Ga4La3Ge4 (Immm, no. 71), (105)-oriented surface
functional: r2SCAN+rVV10
surface energy σ: 0.7 J m⁻²

PrAsTe (Pnma, no. 62), (210)-oriented surface
functional: DFT-r2SCAN
surface energy σ: 0.7 J m⁻²

BeHg3Te4 (P-43m, no. 215), (110)-oriented surface
functional: DFT-r2SCAN
surface energy σ: 0.2 J m⁻²

A15 Ta3Au (Pm-3n), (110) surface
functional: DFT-r2SCAN
surface energy σ: 2.6 J m⁻²

In2NiO4 (Imma, no. 74), (110)-oriented surface
functional: DFT-r2SCAN
surface energy σ: 1.3 J m⁻²

K2TeBr2Cl4 (I4/m), (112) surface
functional: r2SCAN+rVV10
surface energy σ: 0.2 J m⁻²

PbMg7Sb8F40 (P1), (01-1) surface
functional: DFT-r2SCAN
surface energy σ: 0.4 J m⁻²

monoclinic Pt2LaGe2 (P21/c, no. 14), (21-2)-oriented surface
functional: DFT-r2SCAN
surface energy σ: 1.2 J m⁻²

Y3Ge2 (P4/mbm, no. 127), (110)-oriented surface
functional: DFT-r2SCAN
surface energy σ: 1.3 J m⁻²

double perovskite lanthanum magnesium titanate, (010)-oriented surface
functional: DFT-r2SCAN
surface energy σ: 1.3 J m⁻²

Zr3N4 (Pnma), (201) surface
functional: DFT-r2SCAN
remark: may be polar
surface energy σ: 1.9 J m⁻²

manganese orthotitanate (Mn2TiO4) (P4322, no. 95), (210)-oriented surface
functional: r2SCAN+U
surface energy σ: 1.2 J m⁻²

Tl3CsSe2 (C2/m, no. 12), (401)-oriented surface
functional: DFT-r2SCAN
surface energy σ: 0.1 J m⁻²

Ba3TiO5 (I4/mcm), (101) surface
functional: DFT-r2SCAN
surface energy σ: 0.7 J m⁻²

Cd2Si2SbP3 (C2, no. 5), (001)-oriented surface
functional: r2SCAN+rVV10
remark: may be polar
surface energy σ: 0.9 J m⁻²

Hf6C (P-31m, no. 162), (2-1-11)-oriented surface
functional: DFT-r2SCAN
surface energy σ: 2.0 J m⁻²

Co2GaAl (P4/mmm), (110) surface
functional: DFT-r2SCAN
surface energy σ: 1.9 J m⁻²

IrYNaO4 (Amm2, no. 38), (001)-oriented surface
functional: DFT-r2SCAN
surface energy σ: 1.0 J m⁻²

Ir2BeSi (Fm-3m), (110) surface
functional: DFT-r2SCAN
surface energy σ: 1.6 J m⁻²

HfCuTlS3 (Cmcm, no. 63), (010)-oriented surface
functional: r2SCAN+rVV10
surface energy σ: 0.3 J m⁻²

Dy2SeS (R3m, no. 160), (01-18)-oriented surface
functional: r2SCAN+rVV10
surface energy σ: 1.2 J m⁻²

Al3Co3Si (R-3m, no. 166), (01-12)-oriented surface
functional: DFT-r2SCAN
surface energy σ: 2.0 J m⁻²

ZnKSb (P63/mmc, no. 194), (11-24)-oriented surface
functional: DFT-r2SCAN
surface energy σ: 0.4 J m⁻²

AlOF (Pnma), (210) surface
functional: DFT-r2SCAN
surface energy σ: 1.2 J m⁻²

CaCu3Mn2Ru2O12 (Pn-3), (100) surface
functional: DFT-r2SCAN
surface energy σ: 1.4 J m⁻²

RhLa16Si11 (P-4, no. 81), (130)-oriented surface
functional: DFT-r2SCAN
surface energy σ: 1.0 J m⁻²

MgBaTe2 (Pnma, no. 62), (001)-oriented surface
functional: DFT-r2SCAN
surface energy σ: 0.4 J m⁻²

WNiSi (Pnma), (111) surface, no spin
functional: DFT-r2SCAN
surface energy σ: 2.6 J m⁻²

Ti3NbC2 (R-3m), (01-12) surface
functional: DFT-r2SCAN
surface energy σ: 2.0 J m⁻²

CuPt2Ti (I4/mmm, no. 139), (001)-oriented surface
functional: DFT-r2SCAN
surface energy σ: 2.4 J m⁻²

Sr8GaAl11O24Se2 (P-4), (112) surface
functional: DFT-r2SCAN
surface energy σ: 1.3 J m⁻²

HgGd2S4 (I-42d, no. 122), (110)-oriented surface
functional: DFT-r2SCAN
surface energy σ: 0.6 J m⁻²